DFT results

crystal  space group  theory  remark  mixing enthalpy with respect to I4/mmm V<sub>3</sub>Cu<sub>2</sub> and I4/mmm V<sub>3</sub>Ag<sub>2</sub> [meV atom⁻¹]
V6CuAg3  Amm2  SOGGA  doubtful: it includes the strain energy of another functional's geometry  25.37